First-principles data

Calculations on C6 Hf5 Zr1 (C2/m, No. 12) (in the unit cell of ZrTa5C6) with r²SCAN yield a density of states within about 0.4 eV of the Fermi level of 0.122 states/eV per atom.

Calculations on C7 Ge5 (P3m1, No. 156) with r²SCAN+rVV10 yield a density of states within about 0.4 eV of the Fermi level of 0.138 states/eV per atom.

Calculations on Co2RuPtSi8 (Pmm2) with r²SCAN yield a density of states within about 0.4 eV of the Fermi level of 0.346 states/eV per atom.

Calculations on VNbO4 (Pbcn) with PBEsol yield a density of states within about 0.4 eV of the Fermi level of 0.367 states/eV per atom, a spin polarisation near the Fermi level of 66.06 %, a largest spin moment on one atom of 1.573 μB and an energy relative to the Pc structure of -11.71 meV/atom.